SiH2(NHtBu)2 adsorbed on α-cristobalite SiO2(101) with 4.9 Si-CH3 per nm², molecular adsorption, coverage 0.61 nm⁻² | r2SCAN+rVV10 | shortest nonbonded distance from adsorbate H to surface O 2.51 Å | largest change in Si-N bond length on adsorption -0.013 Å | largest change in Si-H bond length on adsorption 0.010 Å